DFT results

amorphous InGaZnO4, O atom (neighbours Zn at 1.94 Å (which has 5 O), Zn at 1.95 Å (4 O), In at 2.08 Å (4 O); 3.11 Å from the defect) at an O vacancy holding one H (charge 0; as H on metal; the missing O was bonded to 1 In, 1 Ga and 1 Zn; nearest metals Ga at 1.8 Å, In at 2.0 Å, Zn at 2.5 Å, Zn at 2.8 Å and Ga at 3.6 Å)
functional: LAK on r2SCAN geometries
remark: a learned potential made the glass; it may ionize in a larger cell; this form is never the stable one in HSE06
Ns↑ − Ns↓ in the atom's PAW sphere: 0.007 electrons
l = 1 projected spin population in the atom's PAW augmentation sphere: 0.092 electrons

amorphous oxide with a metal composition of In:Ga:Zn = 3:2:1, Ga atom (neighbours O at 1.82, 1.93, 1.95, 1.99 and 2.02 Å; nearest metal Zn at 2.82 Å; 6.59 Å from the defect) at interstitial H (charge 0; as H on metal; nearest metals Ga at 1.8 Å, In at 2.0 Å, Zn at 2.4 Å, In at 2.5 Å and Ga at 2.8 Å)
functional: HSE06 on r2SCAN geometries
remark: a learned potential made the glass; the structure isn't a minimum in HSE06; this form is never the stable one in HSE06
Ns↑ − Ns↓ in the atom's PAW sphere: -0.002 electrons
l = 1 projected spin population in the atom's PAW augmentation sphere: -0.003 electrons
l = 2 spin population in the atom's PAW augmentation sphere: 0.000 electrons

amorphous Ga-Zn oxide (Ga:Zn = 1:1), Zn atom (neighbours O at 1.93, 1.94 and 1.97 Å; nearest metal Ga at 3.09 Å; 1.9 Å from the defect) at an O vacancy (charge +1; the missing O was bonded to 2 Ga and 1 Zn; nearest metals Ga at 1.9 Å, Zn at 1.9 Å, Ga at 2.5 Å, Zn at 3.0 Å and Ga at 3.4 Å)
functional: r2SCAN meta-GGA
remark: a learned potential made the glass; this form is never the stable one in HSE06
Ns↑ − Ns↓ in the atom's PAW sphere: 0.023 electrons
l = 1 projected spin population in the atom's PAW augmentation sphere: 0.034 electrons
l = 2 spin population in the atom's PAW augmentation sphere: 0.011 electrons

amorphous oxide of Ga and Zn in the atomic ratio 5:1, O atom (neighbours Ga at 1.89 Å (which has 4 O), Ga at 1.89 Å (4 O), Ga at 1.90 Å (4 O); 2.45 Å from the defect) at an O vacancy (charge +1; the missing O was bonded to 3 Ga; nearest metals Ga at 1.8 Å, Ga at 2.0 Å, Ga at 2.3 Å, Ga at 3.2 Å and Ga at 3.7 Å)
functional: HSE06 on r2SCAN geometries
remark: a learned potential made the glass; this form is never the stable one in HSE06
Ns↑ − Ns↓ in the atom's PAW sphere: 0.009 electrons
l = 1 projected spin population in the atom's PAW augmentation sphere: 0.044 electrons

amorphous Ga₂O₃, Ga atom (neighbours O at 1.78, 1.86, 1.87 and 1.89 Å; nearest metal Ga at 3.14 Å; 6.7 Å from the defect) at an O vacancy holding one H (charge 0; as H on metal; the missing O was bonded to 3 Ga; nearest metals Ga at 1.7 Å, Ga at 1.8 Å, Ga at 2.4 Å, Ga at 3.0 Å and Ga at 3.2 Å)
functional: HSE06 on r2SCAN geometries
remark: a learned potential made the glass; this form is never the stable one in HSE06
Ns↑ − Ns↓ in the atom's PAW sphere: 0.002 electrons
l = 1 projected spin population in the atom's PAW augmentation sphere: 0.004 electrons
l = 2 spin population in the atom's PAW augmentation sphere: 0.002 electrons

amorphous oxide of In and Ga in the atomic ratio 1:1, In atom (neighbours O at 2.04, 2.07, 2.09 and 2.10 Å; nearest metal Ga at 3.17 Å; 2.56 Å from the defect) at an O vacancy (charge +1; the missing O was bonded to 3 In and 1 Ga; nearest metals In at 1.9 Å, In at 2.1 Å, Ga at 2.4 Å, In at 2.6 Å and In at 3.8 Å)
functional: HSE06 on r2SCAN geometries
remark: a learned potential made the glass; this form is never the stable one in HSE06
Ns↑ − Ns↓ in the atom's PAW sphere: 0.003 electrons
l = 1 projected spin population in the atom's PAW augmentation sphere: 0.003 electrons
l = 2 spin population in the atom's PAW augmentation sphere: 0.002 electrons

amorphous oxide with a metal composition of In:Ga:Zn = 2:3:1, Ga atom (neighbours O at 1.80, 1.85, 1.90 and 1.92 Å; nearest metal Ga at 2.65 Å; 1.84 Å from the defect) at an O vacancy (charge +1; the missing O was bonded to 2 Ga and 1 Zn; nearest metals Ga at 1.8 Å, Zn at 2.1 Å, Ga at 2.2 Å, Zn at 2.8 Å and Ga at 3.2 Å)
functional: HSE06 on r2SCAN geometries
remark: a learned potential made the glass; it may ionize in a larger cell; this form is never the stable one in HSE06
Ns↑ − Ns↓ in the atom's PAW sphere: 0.004 electrons
l = 1 projected spin population in the atom's PAW augmentation sphere: 0.003 electrons
l = 2 spin population in the atom's PAW augmentation sphere: 0.003 electrons

amorphous oxide of In and Zn in the atomic ratio 1:5, Zn atom (neighbours O at 1.96, 1.97, 2.06 and 2.31 Å; H at 1.73 Å; nearest metal Zn at 2.67 Å; 1.73 Å from the defect) at interstitial H (charge 0; as H on metal; nearest metals Zn at 1.7 Å, Zn at 1.7 Å, Zn at 2.6 Å, Zn at 2.8 Å and Zn at 2.9 Å)
functional: HSE06 on r2SCAN geometries
remark: a learned potential made the glass; this form is never the stable one in HSE06
Ns↑ − Ns↓ in the atom's PAW sphere: -0.007 electrons
l = 1 projected spin population in the atom's PAW augmentation sphere: 0.013 electrons
l = 2 spin population in the atom's PAW augmentation sphere: 0.043 electrons

amorphous oxide of In and Ga in the atomic ratio 1:2, O atom (neighbours Ga at 1.86 Å (which has 5 O), Ga at 1.89 Å (3 O), Ga at 1.99 Å (5 O); 3.02 Å from the defect) at an O vacancy (charge +1; the missing O was bonded to 3 Ga; nearest metals Ga at 1.9 Å, Ga at 2.0 Å, Ga at 2.5 Å, In at 3.2 Å and Ga at 3.3 Å)
functional: r2SCAN meta-GGA
remark: a learned potential made the glass; it may ionize in a larger cell; this form is never the stable one in HSE06
Ns↑ − Ns↓ in the atom's PAW sphere: 0.007 electrons
l = 1 projected spin population in the atom's PAW augmentation sphere: 0.051 electrons

amorphous oxide with a metal composition of In:Ga:Zn = 2:1:1, In atom (neighbours O at 2.11, 2.15, 2.16, 2.18, 2.23 and 2.33 Å; nearest metal In at 3.07 Å; 3.88 Å from the defect) at an O vacancy (charge +1; the missing O was bonded to 2 In and 2 Zn; nearest metals In at 2.1 Å, Zn at 2.2 Å, In at 2.3 Å, Zn at 2.5 Å and Zn at 3.5 Å)
functional: HSE06 on r2SCAN geometries
remark: a learned potential made the glass; it may ionize in a larger cell; this form is never the stable one in HSE06
Ns↑ − Ns↓ in the atom's PAW sphere: 0.003 electrons
l = 1 projected spin population in the atom's PAW augmentation sphere: -0.001 electrons
l = 2 spin population in the atom's PAW augmentation sphere: 0.000 electrons

amorphous oxide of Ga and Zn in the atomic ratio 1:2, H atom (neighbours Ga at 1.65 Å (which has 3 O), Zn at 1.95 Å (3 O), Zn at 2.25 Å (3 O); nearest O at 2.75 and 2.83 Å) at an O vacancy holding one H (charge 0; as H on metal; the missing O was bonded to 1 Ga and 3 Zn; nearest metals Ga at 1.8 Å, Zn at 2.1 Å, Zn at 2.2 Å, Zn at 3.0 Å and Ga at 3.3 Å)
functional: LAK on r2SCAN geometries
remark: a learned potential made the glass; this form is never the stable one in HSE06
Ns↑ − Ns↓ in the atom's PAW sphere: 0.004 electrons

amorphous oxide with a metal composition of In:Ga:Zn = 1:4:1, O atom (neighbours Ga at 1.82 Å (which has 3 O), Ga at 1.85 Å (4 O), Zn at 2.10 Å (5 O); 3.15 Å from the defect) at an O vacancy (charge +1; the missing O was bonded to 3 Ga; nearest metals Ga at 1.7 Å, Ga at 1.9 Å, Ga at 2.6 Å, Zn at 3.4 Å and Ga at 3.4 Å)
functional: r2SCAN meta-GGA
remark: a learned potential made the glass; this form is never the stable one in HSE06
Ns↑ − Ns↓ in the atom's PAW sphere: 0.002 electrons
l = 1 projected spin population in the atom's PAW augmentation sphere: 0.069 electrons